Simulation summary

amorphous In-Zn oxide (In:Zn = 1:1), O atom (bonded to 3 In and 1 Zn; 3.92 Å from the defect) at interstitial H (charge +1; as a hydroxyl; nearest metals In at 2.4 Å, Zn at 2.4 Å, In at 2.7 Å, Zn at 2.7 Å and In at 2.7 Å) | HSE06 on r²SCAN geometries (remark: such values missed their lab check; a learned potential made the glass) | quadrupole coupling C_Q of ¹⁷O 2.23 MHz
amorphous ZnSnO3, reaction Sn-O + H2O → Sn-OH + H-O of one molecule with one Sn-O bond, at one 2.13 Å bond picked as typical, with the attacked Sn bonded to 6 O, and the leaving O to 1 Zn and 2 Sn at angles of 102° and 134° to the bond, in the product | r²SCAN+rVV10 (remark: a learned potential made the glass; other bonds change too; the molecule falls apart with no barrier; the attacked bond doesn't fully break) | Bader charge of the attacked Sn 2.53 e | Bader charge of the leaving O -1.30 e | Bader charge of the molecule's O -1.32 e | Bader charge of the transferred H 0.63 e
a-Al2O3 between two TiN(001) contacts (5.2 extra O/nm²), O atom (bonded to 3 Al at 1.73 to 1.90 Å; 2.8 Å from the defect's centre; 3.5 Å into the amorphous Al2O3 from the electrode's outer plane) at interstitial O (1.7 Å into the amorphous Al2O3 from the electrode's outer plane) in a stack | r²SCAN ΔSCF (remark: atoms' shifts narrowly missed their lab check; one small model of the interface; the stack has a lower, rebuilt form; includes a wider rearrangement of the stack; atoms move off their sites) | core-level O 1s binding-energy shift (relative to the same atom without the defect) 0.04 eV
O dangling bond (backed by one Si) with added H near the interface of SiO2 on Si(111) (model 2), 0.7 Å from interface 2 on the amorphous SiO2 side | DFT-HSE06 (remark: one site in one model; a lower structure may be missing; this method missed its lab check) | passivation reaction energy (negative if exothermic) exchanging atoms with H2 molecules (Fermi level at mid-gap of Si) -2.06 eV
AlSb in F-43m, in tension along [100], other stresses relaxed | DFT-r2SCAN | true tensile stress (at 30% tensile strain) 16.8 GPa | true tensile stress (at 32.5% tensile strain) 16.9 GPa | true tensile stress (at 33.8% tensile strain) 16.7 GPa | true tensile stress (at 35% tensile strain) 16.0 GPa
amorphous Ga-Zn-O with Ga:Zn = 1:1, O atom (bonded to 2 Ga and 1 Zn; 3.04 Å from the defect) at an O vacancy (charge +2; the missing O was bonded to 2 Ga and 1 Zn; nearest metals Ga at 2.0 Å, Ga at 2.4 Å, Zn at 2.7 Å, Ga at 3.5 Å and Ga at 3.7 Å) | HSE06 on r²SCAN geometries (remark: such values missed their lab check; a learned potential made the glass; the sign means little, as η is near 1) | quadrupole coupling C_Q of ¹⁷O 5.24 MHz
ceria (CeO2) in Fm-3m, K on Ce's site, with the pure elements as reservoirs | r²SCAN with HSE06 band edges (remark: not checked against measurements) | formation energy with Fermi level in mid gap 10.09 eV | most stable charge with Fermi level in mid gap -3 e
bare Al(111) surface, ordered monolayer of the alkyne C6H10 (R-C≡CH → RCC* + ½ H2, R = butyl), molecules packed at 3.63 per nm², 1 to a cell | BEEF-vdW on rev-vdW-DF2 geometries (remark: this kind of calculation missed its lab check; such changes were mostly too negative; a thicker slab binds a little more weakly) | change in work function on coating -1.06 eV
α-quartz SiO2 in P3221, pair made of the hydrogen interstitial and a substitutional phosphorus impurity at the silicon site, total magnetic moment 1 μB for q = -1 and 0 μB for q = -2, metastable configuration at q = -1 | DFT-r2SCAN (remark: one charge is never the lowest (negative U); the pair isn't bound at some charges; such barriers missed their lab check, and real ones can be far lower) | classical capture barrier from the configuration-coordinate curves (electron capture at charge -1) 0.10 eV | Marcus capture barrier (electron capture at charge -1) 0.15 eV | Marcus capture barrier (hole capture at charge -2) 0.99 eV
amorphous InGaZnO_x (In/Ga/Zn molar ratio 2/1/2), O atom (bonded to 4 In; to 3 In without the defect; 3.16 Å from the defect) at an O vacancy with one H 2.9 Å away (charge -1; as H on metal; the missing O was bonded to 2 Ga and 1 Zn; the metals nearest to the vacant site are In at 2.1 Å, In at 2.1 Å, Zn at 2.2 Å, Zn at 3.3 Å and Ga at 3.4 Å) | HSE06 on r²SCAN geometries (remark: such values missed their lab check; a learned potential made the glass; it may ionize in a larger cell; metals trap two of the electrons, and in HSE06 such forms are almost never as stable as charge +1; includes a lasting rearrangement of the glass) | quadrupole coupling C_Q of ¹⁷O 3.04 MHz
amorphous In-Ga-Zn oxide (In:Ga:Zn = 2:1:1), In atom (bonded to 6 O; 2.77 Å from the defect) at interstitial H (charge -1; as H on metal; nearest metals In at 1.8 Å, In at 2.1 Å, In at 2.8 Å, Ga at 3.1 Å and In at 3.2 Å) | DFT-r2SCAN (remark: such values missed their lab check, which had only other elements; a learned potential made the glass; usually not the lowest form at this charge) | quadrupole coupling C_Q of ¹¹⁵In 274 MHz | field-gradient asymmetry η 0.43
Ni2Al3 in P-3m1, carbon interstitial, secondary low-energy site, 5-fold Al coordination of C, distorted Ni sublattice, 0.71 Å off the nearest ideal Ni site | DFT-r2SCAN | shortest C-Al distance 1.96 Å
NbB2 in P6/mmm, O trapped at a vacancy of B, O next to 1 B | RPBE on rescaled r²SCAN geometries (remark: not checked against measurements; the real crystal is probably full of vacancies, unlike this ideal one) | binding energy of interstitial O to the vacancy (positive if they attract, without zero-point energy) 1.04 eV | binding energy of interstitial O to the vacancy (positive if they attract, with zero-point energy from r2SCAN) 1.09 eV
Al(CH3)2Cp adsorbed on Al/Cu-terminated η2-CuAl(001) (axes b < c < a) | rev-vdW-DF2 | zero-point energy change on adsorption 0 eV | net Bader charge on the adsorbate -0.32 e | work function change on adsorption (one adsorbate per 1.23 nm²) -0.28 eV | highest harmonic wavenumber of the adsorbate 3127 cm-1
amorphous In-Ga-O with In:Ga = 1:5, O atom (bonded to 3 Ga; 3.00 Å from the defect) at an O vacancy holding two H (charge +2; as one H on metal and a hydroxyl; the missing O was bonded to 3 Ga; nearest metals Ga at 1.8 Å, Ga at 2.1 Å, Ga at 2.1 Å, Ga at 3.1 Å and Ga at 3.6 Å) | DFT-r2SCAN (remark: such values missed their lab check; a learned potential made the glass) | quadrupole coupling C_Q of ¹⁷O 2.42 MHz | field-gradient asymmetry η 0.31
Ta→Al substitution (Ta in place of Al) at the Σ3 (111)[1-10] symmetric tilt GB in CsCl-structure NiAl, areal solute density 1/0.57 nm⁻² | DFT-PBEsol (remark: not checked against measurements) | segregation energy from a substitutional site in bulk NiAl (negative if bound) (most stable site) -0.66 eV
monoclinic ZrO2 in P21/c, Nb on Zr's site next to interstitial O, charge -2, spin 1/2, about C1 symmetry, nucleus: Zr with 8 O at 2.08 to 2.52 Å, 3.39 Å from the atom with the most spin | DFT-HSE06 (remark: hardly checked against measurements for such a metal; the isotropic part lacks core polarization) | axial ⁹¹Zr hyperfine coupling b (A∥ = a + 2b) 0.48 MHz
amorphous In-Ga oxide (In:Ga = 2:1), In atom (bonded to 6 O at 2.14 to 2.32 Å), defect-free, quenched sample 7 | DFT-r2SCAN (remark: such values missed their lab check, which had only other elements; a learned potential made the glass; the sign means little, as η is near 1) | quadrupole coupling C_Q of ¹¹⁵In 133 MHz | field-gradient asymmetry η 0.91
an N dangling bond (backed by two Si and one Ga) with O in place of the N near the interface of Si3N4 on the polar faces of GaN, 1.4 Å into the amorphous Si3N4 from interface 1, the Ga face, (0001), of GaN against Si3N4 | DFT-r2SCAN (remark: one site in one model; the defect moves or rebonds away from this site; not checked against measurements) | passivation reaction energy (negative if exothermic) exchanging atoms with O2 molecules and N2 molecules (Fermi level at mid-gap of GaN) -3.01 eV
bond-breaking attack by aqueous OH⁻, with N(CH3)4⁺ present, on the Si–O bond of the low-k SiOCH model cluster Si(OSiH3)(CH3)2–OSiH3, microsolvated by 3 additional H2O, c(preassociated etchant) = 1 mol/L, associative path | r²SCAN-D4/SMD//B3LYP-D4 (remark: this method missed its lab check; the change with temperature is unreliable) | log10 of the Eyring rate per bond in s⁻¹ (80 °C, 1 mol/L of preassociated etchant) 2.2
the reaction Co(EtCp)2* → Co(EtCp)* + (EtCp)* on Si-terminated CoSi2(111) precovered with 8.1 H per nm², 1.49 nm² cell | RPBE//rev-vdW-DF2 (remark: the layer has a lower arrangement that the search missed; the saddle is mainly another motion than the bond's breaking) | activation barrier from the adsorbed reactant 1.63 eV
AlF3, recoiling F atom, α-AlF3 structure, bonded to 2 Al, 176-atom cell at 0 K, kicked about 3° off [10-10], 49° from pointing at a bonded neighbour, on a line that passes 0.3 Å from the F atom 5.0 Å ahead, one trajectory after a recoil of 29.7 eV | HSE06 on r²SCAN geometries (remark: not checked against measurements) | potential energy over the perfect crystal's (at the trajectory's highest frame) 22.51 eV
the reaction AlH(CH3)2* → Al(CH3)2* + H* on Al-terminated RuAl(100) precovered with 1.9 PF3 per nm², 1.07 nm² cell | rev-vdW-DF2 (remark: this method missed its lab check on clean surfaces' barriers) | reverse activation barrier from the separately adsorbed products 0.49 eV | energy of the transition state relative to the gas-phase reactant -1.24 eV | energy of the transition state less that on the clean surface, both relative to the gas -0.34 eV
Si(111) fully capped with H on top Si sites, 7.8 nm⁻² of which have been exchanged for Cl, one impact of a neutral 25 eV Ar atom, along the normal, straight-in line passing 1.72 Å from Cl (z = +2.1 Å) and 1.72 Å from Si (z = 0), z from the top, slab at 0 K, depth convention positive below the host's highest atom | r²SCAN molecular dynamics (remark: one trajectory, not a mean) | kinetic energy of the slab (at 1.2 fs) 0.00 eV | kinetic energy of the slab (at 7.1 fs) 0.00 eV | kinetic energy of the slab (at 13 fs) 0.00 eV | kinetic energy of the slab (at 19.1 fs) 0.12 eV | kinetic energy of the slab (at 24.3 fs) 0.82 eV | kinetic energy of the slab (at 25.7 fs) 1.19 eV